{"formula": "c-HfO₂ (111) slab in vacuum (Fm-3m, 5 cation layers)", "case": "adsorbate density 1 HF/44 Å² on each face", "xc": "PBEsol on r2SCAN+rVV10 geometries", "remark": "not checked against measurements; the film left that phase as it relaxed, and what it became depends on the search; the bare film was held to its symmetry", "energy change from the bare film (per HF taken up, negative if favorable) [eV]": -2.460}
{"formula": "substrate-free ZrO₂ film with a thickness of 8 cation layers, cut parallel to the (101) plane of the polar Pca21 crystal", "case": "P along c, 2 F⁻ adsorbed on the P+ surface and 2 F substituting for O on the P− surface per 37 Å²", "xc": "r2SCAN+rVV10", "remark": "not checked against measurements; includes the effect of the field from its faces' net charge; the bare film is only metastable", "energy change from the bare film (per pair of charges put on the faces, taking up HF and giving off H2O, negative if favorable) [eV]": -3.252}
{"formula": "unsupported (001) nanosheet comprising 6 cationic layers of t-Hf₀.₅Zr₀.₅O₂ (P42/nmc)", "case": "alternating Hf/Zr planes, coverage of 2 O_ads (peroxo) per 26 Å² per side, indexed to a 3.6 × 3.6 × 5.2 Å cell", "xc": "LDA on r2SCAN+rVV10 geometries", "remark": "not checked against measurements; the bare film is only metastable; it may have no barrier to the lower form; only metastable", "energy change from the bare film (per O added as a peroxide, taking up O2, negative if favorable) [eV]": -0.085}